DFT results

triclinic MnP3O9 (space group P-1, #2) | r²SCAN+U | energy of formation -2.29 eV per atom
tetragonal Rh9WTa2 (space group P4/mmm, #123) | DFT-r2SCAN | energy of formation -0.52 eV per atom
monoclinic Np3GaRb2O12 (space group C2/m, #12) | r²SCAN+U | energy of formation -2.59 eV per atom
monoclinic Ni2Cs3Cl8 (space group C2, #5) | r²SCAN+U+rVV10 | energy of formation -1.48 eV per atom